transition-state theory on rev-vdW-DF2//r2SCAN+rVV10 run on a-HfO₂ with an OH site density of 6.7 sites/nm², reaction [C6H6N]* + HfCpCl3 → Cl* + [C6H6N]Hf(C5H5)Cl2 (HfCpCl3 = trichloro(cyclopentadienyl)hafnium) at a full inhibitor layer of aniline (bound by aniline + OH* → C6H6N* + H2O; 4.2 per nm²), less one molecule per cell,, in-plane cell area 1.19 nm², pressure of the gas 10 Pa (remark: not checked against measurements; from a constrained structure, not a true saddle; one patch of a glass that a learned potential made; with estimated vibrations) finished: activation energy for reaction out of the adsorbed state from the Arrhenius equation at 250 °C = 0.85 eV, log10 of the forward rate constant from the adsorbed state (s⁻¹) at 250 °C = 3.7, log10 of the reaction probability per impingement at T = 250 °C = -9.0
r2SCAN+rVV10 run on bare TiN(100), H2 adsorbed on a full inhibitor layer of butyltrihydroxysilane (bound by Si(nBu)(OH)3 → SiC4H11O3* + ½ H2; 5.6 per nm²), 1.78 nm² cell (remark: this method missed its lab check on layers' densities and losses) finished: energy change on adsorption of the intact molecule (negative if bound) = -0.03 eV
transition-state theory on optB88-vdW//r2SCAN+rVV10 run on amorphous SiO2 with 4.1 OH per nm², reaction O-[C5H10F3Si]* + MoO2Cl2 → O-MoOCl2(O[C5H10F3Si])* at a full inhibitor layer of (dimethylamino)dimethyl(3,3,3-trifluoropropyl)silane (bound by SiMe2(C2H4CF3)(NMe2) + H* → SiC5H10F3* + C2H7N; 2.1 per nm²), 1.45 nm² cell, gas at 10 Pa (remark: not checked against measurements; an unconfirmed saddle; one patch of a glass that a learned potential made; the slab has a lower form; with estimated vibrations) finished: log10 of the forward rate constant from the adsorbed state (s⁻¹) at 400 °C = -2.5
r2SCAN+rVV10 run on pristine W(110), H2 adsorbed on a full inhibitor layer of C6H6 (bound by C6H6 → C6H5* + ½ H2; 2.7 per nm²), lateral cell area: 1.48 nm² finished: change in the cell's dipole moment on adsorption (positive if its positive end points outward) = 0.00 e Å, work function change upon adsorption = 0.00 eV, ZPE correction to the adsorption energy = 0.06 eV, adsorption entropy from harmonic vibrational frequencies at 250 °C and 1 bar = -77 J/(mol K)
transition-state theory on optB88-vdW//r2SCAN+rVV10 run on pristine Ru(0001), reaction [C6H17N2Si]* + HfCp2Me2 → Me* + [C6H17N2Si]Hf(C5H5)2Me* (HfCp2Me2 = bis(cyclopentadienyl)dimethylhafnium) at a full inhibitor layer of bis(dimethylamino)dimethylsilane (bound by SiMe2(NMe2)2 → SiC6H17N2* + ½ H2; 1.9 per nm²), less one molecule per cell,, in-plane cell area 1.57 nm², pressure of the gas 10 Pa (remark: not checked against measurements; from a constrained structure, not a true saddle; the product can fall back, so it assumes a further step that takes 1 s; with estimated vibrations) finished: log10 of the net rate per site in s⁻¹ at 150 °C, ignoring competing reactions = -17.6, log10 of the net rate per site in s⁻¹ at 250 °C, ignoring competing reactions = -16.4, log10 of the net rate per site in s⁻¹ at 350 °C, ignoring competing reactions = -16.1